| formula | symmetry | functional | remark | result | lab value |
|---|---|---|---|---|---|
| LaCrO4 | P21/c | HSE06 hybrid DFT | - | calculated direct gap E_g^dir 2.39 eV; calculated electronic band gap E_g with SOC included 2.31 eV | - |
| triclinic Al₇O₄₈PdW₁₂ | P1, #1 | HSE06 hybrid DFT | - | calculated direct gap E_g^dir 2.51 eV | - |
| orthorhombic As₂Co₂O₅ | Pccn, #56 | r2SCAN+U | - | calculated direct gap E_g^dir 2.40 eV | - |
| SnTe | Pnma | HSE06 hybrid DFT | - | calculated direct gap E_g^dir 0.73 eV; calculated electronic band gap E_g with SOC included 0.17 eV | SnTe (Fm-3m): band gap = 0.3 eV (0 K); SnTe (NaCl type, Fm-3m): band gap = 0.18 eV (300 K) |
| orthorhombic AlPSZn | Pca2₁, #29 | HSE06 hybrid DFT | - | calculated direct gap E_g^dir 3.59 eV | - |
| MgHgF4 | Cmc21 | HSE06 hybrid DFT | - | calculated direct gap E_g^dir 3.91 eV | - |
| orthorhombic O₄SnTi | Cmmm, #65 | HSE06 hybrid DFT | - | calculated direct gap E_g^dir 3.40 eV; calculated electronic band gap E_g with SOC included 3.40 eV | - |
| Zn2Al3CrO8 | R-3m | HSE06 hybrid DFT | - | calculated direct gap E_g^dir 5.34 eV; density ρ 4.82 g/cm³; E_hull (compound itself excluded from the hull) 2 meV per atom | - |
| monoclinic O₇Ta₂Th | C2/m, #12 | HSE06 hybrid DFT | - | calculated direct gap E_g^dir 4.27 eV | - |
| monoclinic Cu₂Se₈Tl₂Zr₃ | C2/m, #12 | HSE06 hybrid DFT | - | calculated direct gap E_g^dir 1.23 eV | - |
| monoclinic AlBa₂Se₄ | P2₁/c, #14 | HSE06 hybrid DFT | - | calculated direct gap E_g^dir 1.93 eV; calculated electronic band gap E_g with SOC included 1.91 eV | - |
| K2CuNbSe4 | Fddd | HSE06 hybrid DFT | - | calculated direct gap E_g^dir 2.70 eV; calculated electronic band gap E_g with SOC included 2.49 eV | - |
| monoclinic CdCu₂GeS₃Se | Cm, #8 | HSE06 hybrid DFT | - | calculated direct gap E_g^dir 1.46 eV; calculated electronic band gap E_g with SOC included 1.44 eV; density ρ 4.84 g/cm³; E_hull (compound itself excluded from the hull) 4 meV per atom | - |
| trigonal Ir₂O₆Sr | P3̄1m, #162 | r2SCAN meta-GGA | - | calculated direct gap E_g^dir 0.44 eV | - |
| cubic CaF₆Sn | Fm3̄m, #225 | HSE06 hybrid DFT | - | calculated direct gap E_g^dir 8.14 eV; calculated electronic band gap E_g with SOC included 8.13 eV | - |
| monoclinic GaGe₂NaO₆ | C2/c, #15 | HSE06 hybrid DFT | - | calculated direct gap E_g^dir 5.07 eV | - |
| orthorhombic CaCrO₄Pr | Cmc2₁, #36 | HSE06 hybrid DFT | 4f levels left out | calculated direct gap E_g^dir 4.36 eV | - |
| orthorhombic CaCd₃O₄ | Cmmm, #65 | HSE06 hybrid DFT | - | calculated direct gap E_g^dir 1.59 eV | - |
| monoclinic ZnC₄H₂O₄·2H₂O | Cc, #9 | HSE06 hybrid DFT | - | calculated direct gap E_g^dir 5.02 eV | - |
| tetragonal ordered ZnTe₀.₈Se₀.₂ | I4̄, #82 | HSE06 hybrid DFT | - | calculated direct gap E_g^dir 2.29 eV; calculated electronic band gap E_g with SOC included 2.01 eV | - |
| monoclinic As₃Sr₂Zn₂ | C2/m, #12 | HSE06 hybrid DFT | - | calculated direct gap E_g^dir 0.74 eV; calculated electronic band gap E_g with SOC included 0.67 eV | - |
| monoclinic Ba₂O₈P₂Zn | P2₁/c, #14 | HSE06 hybrid DFT | - | calculated direct gap E_g^dir 6.39 eV; calculated electronic band gap E_g with SOC included 6.39 eV | - |
| Sr3Ga2N4 | C2/c | HSE06 hybrid DFT | - | calculated direct gap E_g^dir 2.77 eV; calculated electronic band gap E_g with SOC included 2.77 eV; density ρ 5.42 g/cm³; E_hull (compound itself excluded from the hull) 14 meV per atom | Sr3Ga2N4 (orthorhombic): density = 5.204 g/cm³ (calculated from X-ray cell) |
| orthorhombic In₄Te₃ (tetraindium tritelluride) | Pnnm, #58 | HSE06 hybrid DFT | - | calculated direct gap E_g^dir 0.62 eV; calculated electronic band gap E_g with SOC included 0.57 eV; density ρ 6.01 g/cm³; E_hull (compound itself excluded from the hull) 22 meV per atom | band gap = 0.48 eV (In4Se3 type, orthorhombic, direct) |
| tetragonal KLiO₅SmTa | P4/nmm, #129 | HSE06 hybrid DFT | 4f levels left out | calculated direct gap E_g^dir 4.84 eV | - |
| orthorhombic AlBiSe₃ | Ama2, #40 | r2SCAN+rVV10 | - | calculated direct gap E_g^dir 2.14 eV; calculated electronic band gap E_g with SOC included 1.32 eV | - |
| BaTiO3 | Amm2 | HSE06 hybrid DFT | - | calculated direct gap E_g^dir 4.19 eV | BaTiO3 (P4mm): smallest direct gap = 3.05 eV (298 K, optical absorption) |
| G-lanthanum disilicate | - | HSE06 hybrid DFT | - | calculated direct gap E_g^dir 6.94 eV; calculated electronic band gap E_g with SOC included 6.94 eV | - |
| rhombohedral B₆CdHfO₁₈Sr₆ | R3̄, #148 | HSE06 hybrid DFT | - | calculated direct gap E_g^dir 6.09 eV | - |
| BS2 | P21/c | r2SCAN+rVV10 | - | calculated direct gap E_g^dir 2.73 eV | - |
| trigonal Al₂O₆W | P3̄1m, #162 | HSE06 hybrid DFT | - | calculated direct gap E_g^dir 4.27 eV | - |
| monoclinic Bi₄Mn₃O₁₂Sc | C2, #5 | HSE06 hybrid DFT | - | calculated direct gap E_g^dir 2.37 eV | - |